Simulation summary

When the reaction CCHCHCHC* → CCHCHCC* + H* on Ru(10-15) is calculated with harmonic transition-state theory on r2SCAN+rVV10//rev-vdW-DF2 (remark: the same calculation in rev-vdW-DF2 missed its lab check on barriers), the log10 of the forward rate constant in s⁻¹ (200 °C) is 4.8, the log10 of the forward rate constant in s⁻¹ (300 °C) is 6.3, the log10 of the forward rate constant in s⁻¹ (400 °C) is 7.4 and the log10 of the backward rate constant in s⁻¹ (300 °C, per site at unit coverages) is 6.1. When the reaction Mo(Cp)* → Mo(cyclo[CCHCHCHCH])* + H* on Mo(110) is calculated with harmonic transition-state theory on rev-vdW-DF2 (remark: this method missed its lab check on barriers; the barrier may be too low, as DFT didn't follow the whole path), the log10 of the forward rate constant in s⁻¹ (200 °C) is 6.6, the log10 of the forward rate constant in s⁻¹ (300 °C) is 7.8, the log10 of the forward rate constant in s⁻¹ (400 °C) is 8.7 and the log10 of the backward rate constant in s⁻¹ (300 °C, per site at unit coverages) is 4.3.